Simulation summary

DFT-r2SCAN run on cubic boron arsenide (F4̄3m), nickel atom occupying a boron lattice site, net charge +1 e (remark: rough, as its electronic state depends on the k-points) finished: Ni off-site displacement Δr = 0.16 Å